Simulation summary

[r2SCAN+rVV10] ScBO (space group No. 166): magnetization M = 0.00 μ_B/atom